Computed values

Calculations on a free-standing (001) film of 2 cation layers cut from tetragonal (P42/nmc) ZrO2 (indexed on a 3.6 × 3.6 × 5.2 Å cell, bare) with r2SCAN+rVV10 (remark: not checked against measurements) yield a σ_surf along the 5.08 Å cell vector (tension-positive convention) of 1.55 N/m, a surface stress f⊥ (perpendicular to the 5.08 Å cell edge, positive for tension) of 1.55 N/m and a shear surface stress along the 5.08 Å cell edge (absolute value) of 5.73 N/m.